Computed values

Q: What does HSE give for Ba1 Zn5 (space group P6/mmm)?
A: The mean density of states in a window of roughly ±0.2 eV centred on EF is 0.434 states/eV per atom.

Q: What does revTPSS give for C4 Si1 Ta1 Ti2 (space group P3m1) (-2.4% uniaxial strain along [0001], other dimensions held)?
A: The mean density of states in a window of roughly ±0.2 eV centred on EF is 0.259 states/eV per atom.

Task: estimate the LDA result for ZrPtIn (space group P63/mmc).
Answer: mean density of states in a window of roughly ±0.2 eV centred on EF 0.468 states/eV per atom

Task: estimate the r²SCAN result for tungsten diphosphide (WP2) (space group Cmc21) (+2% biaxial strain in the (100) plane, other dimensions held).
Answer: mean density of states in a window of roughly ±0.2 eV centred on EF 0.163 states/eV per atom, strain energy 17.62 meV per atom and mean in-plane stress σ∥ (positive = tensile) 9.107 GPa

Task: estimate the GFN1-xTB (tight binding) result for boron arsenide (BAs) (space group P63/mmc) (remark: doubtful: it relaxed to a cell whose proportions differ from the given one's by over 8%).
Answer: mean density of states in a window of roughly ±0.2 eV centred on EF 0.411 states/eV per atom, average Fermi velocity 9.828 10⁵ m/s and relative energy vs. the sphalerite-type polymorph 993.4 meV per atom

Q: What does optB88-vdW give for Co4 Fe3 Ga1 (space group P4/mmm)?
A: The mean density of states in a window of roughly ±0.2 eV centred on EF is 0.621 states/eV per atom, the spin polarization near the Fermi level is -42.91 % and the largest atomic spin magnetic moment is 2.751 μ_B.

Q: What does r2SCAN+rVV10 give for C1 N1 Nb1 Ta1 (space group Pmma)?
A: The mean density of states in a window of roughly ±0.2 eV centred on EF is 0.429 states/eV per atom.

Task: estimate the HSE result for TiCuAl2 (space group P4/mmm).
Answer: mean density of states in a window of roughly ±0.2 eV centred on EF 0.339 states/eV per atom, average Fermi velocity 5.939 10⁵ m/s, VRH shear modulus G 78.60 GPa, E_Hill 194.0 GPa, elastic constant C11 203.3 GPa and elastic constant C12 82.58 GPa

Q: What does revTPSS give for Sn2Ge3Si3 (space group R3m)?
A: The mean density of states in a window of roughly ±0.2 eV centred on EF is 0.042 states/eV per atom.

Task: estimate the GGA-PBEsol result for Al1 Cu1 Ru2 (space group Pmmm).
Answer: mean density of states in a window of roughly ±0.2 eV centred on EF 1.345 states/eV per atom, average Fermi velocity 3.287 10⁵ m/s, VRH shear modulus G 97.49 GPa, E_Hill 256.3 GPa, isotropic Poisson ratio (VRH) 0.314 and polycrystalline P-wave velocity 6.171 km/s

Task: estimate the GGA-PBEsol result for Au2 Co1 Cu1 Sn2 (space group Immm) (+1.5% uniaxial strain along [100]) (remark: not the ground state).
Answer: mean density of states in a window of roughly ±0.2 eV centred on EF 0.656 states/eV per atom, spin polarization near the Fermi level -35.43 %, largest atomic spin magnetic moment 0.938 μ_B, strain energy 1.093 meV per atom and applied uniaxial stress (σ > 0 for tension) 1.254 GPa

Q: What does MS0 give for As1 Cu3 Fe3 Sb2 (space group P-6) (remark: not the ground state)?
A: The mean density of states in a window of roughly ±0.2 eV centred on EF is 0.366 states/eV per atom, the spin polarization near the Fermi level is 14.37 % and the largest atomic spin magnetic moment is 2.810 μ_B.

Task: estimate the HSE result for Ge3 Pt4 Si1 (space group Pmm2).
Answer: mean density of states in a window of roughly ±0.2 eV centred on EF 0.523 states/eV per atom

Task: estimate the AM05 result for Nb1 P1 Si1 (space group P4/nmm).
Answer: mean density of states in a window of roughly ±0.2 eV centred on EF 0.219 states/eV per atom

Q: What does r²SCAN give for Nb1 Pd2 (space group Immm) (at 6 GPa)?
A: The mean density of states in a window of roughly ±0.2 eV centred on EF is 0.568 states/eV per atom and the average Fermi velocity is 5.932 10⁵ m/s.

Q: What does LDA give for InGa3P2Bi2 (space group Amm2)?
A: The mean density of states in a window of roughly ±0.2 eV centred on EF is 0.107 states/eV per atom.